Calculated properties

## Pb5SSe3Te [I4mm], -2.25% uniaxial strain along [001], other dimensions held
HSE results
calculated min. direct gap: 0.649 eV
E(ε) − E(0): 2.919 meV per atom
uniaxial stress (tension positive): -1.543 GPa